Calculated properties

formula & symmetry & system & theory & remark & result \\
\hline
Y at the bcc Mo Σ17 (530)[001] symmetric tilt grain boundary & - & A = 0.87 nm² per solute & RPBE & only its sign in r2SCAN was checked against measurements & Rice-Wang change in cleavage work per impurity atom (negative when embrittling), impurity left in place on cleavage -1.11 eV \\
hydrolysis of the Si–Ge bond in the SiGe cluster model Si(OH)F$_{2}$-GeH$_{3}$ by H2O in aqueous solution & - & associative pathway in pure water, 3 extra explicit H2O & B3LYP-D4/C-PCM & this method missed its lab check; ωB97M-V's barriers for Ge and SiGe are far above those from measured etch rates & Gibbs energy change at 25 °C on going from the structure at the foot of the ωB97M-V barrier to the one at its top 79.3 kJ mol⁻¹ \\
monoclinic hafnium oxide & P2$_{1}$/c, no. 14 & C–Sc complex (CO–ScHf), charge +1, spin 1, on the O site with 3 Hf at a mean 2.08 Å, about C1 symmetry, nucleus: Sc with 6 O at 2.06 to 2.19 Å and 1 C at 2.31 Å, part of the defect, 2.31 Å from the atom with the most spin & DD-PBE0 on HSE06 geometries & transition-metal guests' couplings missed their lab check; the ground state is unsure & scandium-45 isotropic hyperfine constant 6.11 MHz; axial anisotropic part b of the scandium-45 hyperfine tensor (A∥ = a + 2b) 7.46 MHz \\
a-Si$_{3}$N$_{4}$ (4.3 F nm⁻², 4.3 NH nm⁻²) & - & etch step (*N)2(*NH)SiF + CHF3(g) → (*N)2SiF2 + *NH(CHF2) (CHF3 breaking the Si-N back bond (to *NH)), fourfold-coordinated Si, initially 1.59 Å from F and 1.69/1.80/1.84 Å from its N neighbors, 1.69 Å bond dissociates, 1.16 nm² simulation cell & RPBE//r2SCAN+rVV10 & not checked against measurements; one patch of a glass that a learned potential made; one site of one small amorphous model; the surface is metastable, as it has a lower form & adsorption energy of the pre-reaction complex (negative if exothermic) 0.12 eV \\
O vacancy near the SiO$_{2}$/polar-Al$_{0.25}$Ga$_{0.75}$N interfaces & - & 3.0 Å into the amorphous SiO2 from interface 1, the metal face, (0001), of Al0.25Ga0.75N against SiO2, total charge 0, reaction: Si-Si + H2 → Si-H + H-Si & HSE06 + transition-state theory with a kT/h prefactor & one path at one site in one model; an end point may not be fully relaxed; not checked against measurements & log10 of the forward rate constant (s⁻¹) from the ZPE-corrected barrier at 125 °C 6.3; log10 of the forward rate constant (s⁻¹) from the ZPE-corrected barrier at 400 °C 9.2; log10 k$_{r}$ (s⁻¹, ZPE-corrected, T = 125 °C) -10.1; log10 k$_{r}$ (s⁻¹, ZPE-corrected, T = 400 °C) -0.5 \\
4H-silicon carbide & - & vanadium on the Si site next to interstitial C, 4H polytype, charge 0, Cs symmetry, local vibrational mode: the highest of 3, mainly a stretch of C-C & r2SCAN & - & mode kinetic energy fraction on the defect C 0.58; fraction of the mode's kinetic energy on one C atom 1.35 Å from the defect C atom 0.40; angle between the c axis and the displacement of the defect C atom 82 degrees \\
(101) α-cristobalite SiO$_{2}$ bearing 4.9 NH$_{2}$ groups per nm² & - & etch step (*O)SiF3 + HF(g) + H2O(g) → *OH + H2O(g) + SiF4(g) (HF breaking the last Si-O back bond, with H2O as the proton's relay; once the site has reacted with 2 HF), simulation cell of 1.63 nm² & rev-vdW-DF2//r2SCAN+rVV10 & r2SCAN+rVV10 missed its lab check on barriers; a higher saddle may lie on the way; a lower path may exist; a proton is already shared or passed in the adsorbed state; the saddle covers only a later part of the step; the surface is metastable, as it has a lower form & activation energy from the adsorbed state 0.88 eV \\
CH3CCH adsorbed on Rh(100) & - & - & rev-vdW-DF2 & this method missed its lab check & energy of adsorption (negative = exothermic) -3.30 eV; formation energy referenced to gas-phase CH$_{4}$ and H$_{2}$ 1.54 eV \\
SiH(CH$_{3}$)$_{3}$* → Si(CH$_{3}$)$_{3}$* + H* on Ru(0001) precovered with 1.3 hfac nm⁻² & - & 1.59 nm² cell, hfac: hexafluoroacetylacetonate & r2SCAN+rVV10//rev-vdW-DF2 & the same calculation in rev-vdW-DF2 missed its lab check on clean surfaces' barriers; any barrier to entering the layer is left out; no saddle was found on the path & highest energy on the proposed pathway, relative to the vapor-phase reactant -1.42 eV \\
amorphous In-Zn oxide (In:Zn = 1:3) & - & Zn atom (bonded to 4 O at 1.96 to 2.09 Å), defect-free, quenched sample 5 & r2SCAN with semicore states & such values missed their lab check; a learned potential made the glass & ⁶⁷Zn quadrupole coupling constant (C_Q) 19.0 MHz \\
K-doped tetragonal (P42/nmc) HfO$_{2}$ with K on 6.25% of cation sites and compensating vacancies on 4.69% of O sites & - & relaxed lattice parameters and positions (zero stress), one Hf$_{30}$K$_{2}$O$_{61}$ SQS, no configurational averaging & r2SCAN+rVV10 & the tetragonal cell is distorted, and is tetragonal only on average & cell volume divided by the number of cation sites 33.39 Å3 \\
gaseous SnH2(CF3) & - & name: dihydrido(trifluoromethyl)tin & G0W0@ωB97X-D3(BJ)//ωB97X-D3(BJ) & not checked against measurements & ionisation energy of occupied level 1, counted from the highest, degenerate levels grouped 9.1 eV; ionisation energy of occupied level 2, counted from the highest, degenerate levels grouped 11.4 eV; ionisation energy of occupied level 3, counted from the highest, degenerate levels grouped 11.7 eV; ionisation energy of occupied level 4, counted from the highest, degenerate levels grouped 12.2 eV; ionisation energy of occupied level 5, counted from the highest, degenerate levels grouped 12.6 eV; ionisation energy of occupied level 6, counted from the highest, degenerate levels grouped 15.0 eV \\
GaAs (F-43m) with P on 3.12% of the As sites (6.9×10²⁰ cm⁻³) & - & periodic array of neutral dopants, at the undoped r2SCAN lattice, no spin-orbit coupling & r2SCAN & the same calculation in HSE06 missed its lab check & calculated Δ(E$_{C}$ − E$_{V}$) on doping for the host-like band edges 0.010 eV \\
monoclinic zirconia & P2$_{1}$/c, no. 14 & F–Mg complex (FO–MgZr), charge 0, spin 1/2, on the O site with 3 Zr at a mean 2.09 Å, about C1 symmetry, nucleus: Zr with 7 O at 2.05 to 2.25 Å, 2.25 Å from the atom with the most spin & HSE06 & this charge is never the stable one; the isotropic part is numerically unsure by about 3 MHz; the isotropic part lacks core polarization & smallest-magnitude principal value of the ⁹¹Zr hyperfine tensor 8.84 MHz; A(⁹¹Zr) principal value (middle in magnitude) 9.50 MHz; largest-magnitude principal value of the ⁹¹Zr hyperfine tensor 10.6 MHz \\
amorphous GaZnO_x (Ga/Zn = 2/1) & - & O atom (bonded to 2 Ga and 1 Zn; 3.50 Å from the defect) at an O vacancy (charge +2; the missing O was bonded to 2 Ga and 1 Zn; nearest metals Ga at 1.9 Å, Ga at 2.0 Å, Zn at 2.0 Å, Zn at 3.2 Å and Ga at 3.3 Å) & HSE06 on r2SCAN geometries & such values missed their lab check; a learned potential made the glass; includes a lasting rearrangement of the glass & nuclear quadrupole coupling constant C_Q of ¹⁷O 5.11 MHz \\
amorphous InGaO_x (In/Ga = 1/1) & - & Ga atom (bonded to 5 O at 1.86 to 2.25 Å), no defects, quench #6 & r2SCAN with semicore states & such values missed their lab check; a learned potential made the glass & ⁷¹Ga quadrupole coupling C_Q (eQV_zz/h) -16.9 MHz \\
zinc-blende ZnTe & - & zinc divacancy (VZn–VZn), charge-state-specific ground-state geometry & DD-r2SCAN & the pair may not be bound; not checked against measurements & transition level ε(-2/-3) measured from the VBM 1.08 eV; pressure coefficient of the (-2/-3) charge transition level with respect to the valence band edge -52 meV/GPa; shift per unit pressure of the (-2/-3) trap depth measured from the conduction band edge, E$_{C}$ − E$_{T}$ 158 meV/GPa \\
α-Al2O3 & R-3c & interstitial Ru, charge +1, spin 1/2, about Ci symmetry, nucleus: Al with 6 O at 1.84 to 2.05 Å, 2.84 Å from the atom with the most spin, mean of 2 alike & r2SCAN on HSE06 geometries & - & ²⁷Al nuclear quadrupole coupling constant (NQCC) -1.86 MHz; Voronoi spin population of the atom -0.001 electrons \\
HBr-adsorbed bixbyite Y$_{2}$O$_{3}$(111) (1.5 HBr/nm², initially bare) & - & reaction HBr(g) → HBr(surface, split or whole), surface area of 1.94 nm² per cell & r2SCAN+rVV10 & not checked against measurements & mean energy change of the reaction on going from zero to this coverage -3.53 eV; avg. reaction energy, initial coverage 0.5 nm⁻², final coverage as stated -3.46 eV \\
the reaction Cu(hfac)(vtms)(g) + 8/3 NH3(g) → Cu(s) + vtms(g) + 3/2 C2H2(g) + 2 CO(g) + 4/3 N2(g) + 6 HF(g) & - & hfac: hexafluoroacetylacetonate, vtms: vinyltrimethylsilane, SiC5H12 & rev-vdW-DF2 & this method missed its lab check, putting depositions too far uphill & reaction energy without zero-point or thermal corrections 4.73 eV; reaction Gibbs energy at 200 °C with all gaseous species at partial pressures of 1 bar -2.03 eV; reaction Gibbs energy at 300 °C with all gaseous species at partial pressures of 1 bar -3.30 eV; reaction Gibbs energy at 400 °C with all gaseous species at partial pressures of 1 bar -4.57 eV \\
wurtzite gallium nitride & P6$_{3}$mc, no. 186 & Al–vacancy complex (AlGa–VGa), M$_{tot}$ = 3 μ_B at q = 0, M$_{tot}$ = 2 μ_B at q = -1 & HSE06 & the spin is unsure; such values missed their lab check & free-to-bound emission linewidth at 0 K (electron capture in charge state 0) 0.30 eV; free-to-bound emission linewidth at 0 K (hole capture in charge state -1) 0.35 eV \\
2H-aluminum nitride & - & C–Ge complex (CN–GeAl), charge -1, spin 1/2, about Cs symmetry, nucleus: Al with 4 N at 1.85 to 1.91 Å, 3.16 Å from the atom with the most spin, mean of 2 alike & r2SCAN on HSE06 geometries & this charge is never the stable one & ²⁷Al nuclear quadrupole coupling constant (NQCC) -2.75 MHz; Voronoi spin population of the atom 0.009 electrons \\
h-boron nitride & - & Cu interstitial ($\mathrm{Cu_{i}}$) & DD-RSH-CAM & a lower state may be missing; this method missed its lab check & maximum stable charge state 2 e; minimum stable charge q$_{min}$ -1 e \\
an O vacancy with added H near the interface of amorphous Al2O3 on SnO(001) & - & 2.7 Å into the SnO from interface 1 & r2SCAN+rVV10 & one site in one model; includes a wider rearrangement of the stack; the passivant doesn't stay bonded at the defect; an unsure charge correction; its depth differs with its charge; not checked against measurements & passivation energy ΔE$_{pass}$ w.r.t. molecular H$_{2}$ at E$_{F}$ − E$_{VBM}$ = E$_{g}$/2 in SnO (< 0 if exothermic) -0.53 eV \\
non-crystalline In–Ga–Zn oxide with [In]:[Ga]:[Zn] = 3:1:2 & - & In atom (with a share of the trapped electrons; neighbours O at 2.08, 2.09, 2.14 and 2.14 Å; H at 1.98 Å; nearest metal Zn at 3.11 Å; 1.98 Å from the defect) at an O vacancy with one H 3.3 Å away (charge -1; as H on metal; the missing O was bonded to 3 In and 1 Zn; the metals nearest to the vacant site are In at 1.7 Å, In at 2.1 Å, In at 2.5 Å, In at 2.7 Å and Zn at 3.7 Å) & r2SCAN & not checked against measurements; a learned potential made the glass; it may ionize in a larger cell; metals trap two of the electrons, and in HSE06 such forms are almost never as stable as charge +1; without the cell's charged background, about 0.2 eV higher per unit of positive charge; with the core hole its sign may differ & initial-state chemical shift of the In 1s binding energy from its mean in the defect-free film -0.17 eV; ΔE$_{B}$(In 1s, initial state) with respect to the same site in the defect-free cell 0.31 eV \\
amorphous InGaO_x (In/Ga = 1/2) & - & Ga atom (bonded to 4 O; 3.55 Å from the defect) at interstitial H (charge +1; as a hydroxyl; nearest metals Ga at 2.4 Å, Ga at 2.4 Å, Ga at 3.0 Å, Ga at 3.1 Å and In at 3.4 Å) & r2SCAN & not checked against measurements; a learned potential made the glass; without the cell's charged background, about 0.2 eV higher per unit of positive charge; with the core hole its sign may differ & initial-state chemical shift of the Ga 1s binding energy from its mean in the defect-free film 0.49 eV; ΔE$_{B}$(Ga 1s, initial state) with respect to the same site in the defect-free cell 0.06 eV \\
amorphous InGaO_x (In/Ga = 2/1) & - & O atom (bonded to 3 In and 1 Ga at 2.14 to 2.29 Å), no defects, quench #3 & LAK on r2SCAN geometries & such values missed their lab check; a learned potential made the glass & nuclear quadrupole coupling constant C_Q of ¹⁷O 2.60 MHz \\
mixed-dimer (2×4) reconstruction of clean GaP(001) & - & neutral Al atom on Ga's site, A = 2.36 nm² per surface cell & RPBE//r2SCAN+rVV10 & r2SCAN+rVV10 missed its lab check & segregation energy from the sixth atomic layer to the top atomic layer, negative if favourable 0.59 eV; segregation energy from the sixth atomic layer to the second atomic layer (a fourfold site next to one cation) (negative if favourable) 0.13 eV; segregation energy from the sixth atomic layer to the second atomic layer (a fourfold site next to two cations) (negative if favourable) 0.43 eV; segregation energy from the sixth atomic layer to the second atomic layer (a threefold site next to one cation) (negative if favourable) 0.49 eV; segregation energy to the 4th atomic layer from the 6th (negative = energetically favored) -0.02 eV \\
gas-phase Ir(hfac)(CO)$_{2}$ + CH$_{3}$CH$_{2}$I oxidative addition yielding Ir(C$_{2}$H$_{5}$)(hfac)I(CO)$_{2}$ & - & hfac: hexafluoroacetylacetonate & ωB97M-V//ωB97X-D3(BJ) & - & κ$_{Eckart}$ (highest TS, 100 °C) 1.1; κ$_{Eckart}$ (highest TS, 200 °C) 1.1; κ$_{Eckart}$ (highest TS, 300 °C) 1; κ$_{Eckart}$ (highest TS, 400 °C) 1 \\
gas-phase reaction HfH$_{2}$Cl$_{2}$ + H$_{2}$ → HfH$_{3}$Cl + HCl & - & - & collision-limit rate theory on CCSD(T)//ωB97X-D3(BJ) & the same calculation in ωB97M-V missed its lab check on rates; no saddle was found, and the real rate may be far lower & upper bound on log10(k$_{∞}$/cm³ molecule⁻¹ s⁻¹) at 100 °C -37.8; upper bound on log10(k$_{∞}$/cm³ molecule⁻¹ s⁻¹) at 200 °C -31.5; upper bound on log10(k$_{∞}$/cm³ molecule⁻¹ s⁻¹) at 300 °C -27.4; upper bound on log10(k$_{∞}$/cm³ molecule⁻¹ s⁻¹) at 400 °C -24.6 \\
Ti–O bond cleavage in Ti(OH)F$_{2}$-OTi(OH)$_{3}$ (a cluster model of TiO$_{2}$) by H$_{3}$PO$_{4}$ in aqueous solution & - & with 3 extra explicit water molecules and 1 M etchant, route where the new group first attaches to the metal & ωB97M-V/SMD//B3LYP-D4 & this method missed its lab check; the metal has fewer neighbors than in many solids, so may react far more easily than its film; the metal may hold too few waters; ωB97M-V's barriers on metals are below measured ones; forms with a further bridge, which can be much lower, were left out & free energy of activation ΔG$_{act}$ (25 °C, max. rise from reactants or any prior minimum) 55.5 kJ mol⁻¹; log₁₀(k$_{TST}$/s⁻¹) per bond (25 °C, [etchant] = 1 M) 3.1 \\
diffusion of the pair of substitutional Mo and a vacancy on Al sites along the Σ3 (112)[1$\bar{1}$0] symmetric tilt grain boundary in CsCl-type IrAl & - & - & PBEsol & not checked against measurements; a path might leave an antisite behind; not relaxed in its magnetic state & ΔE$_{m}$ ([11$\bar{1}$]) 3.94 eV; lowest-direction migration energy relative to bulk -0.75 eV; migration barrier in the easiest direction minus the bulk's, plus the segregation energy -1.47 eV \\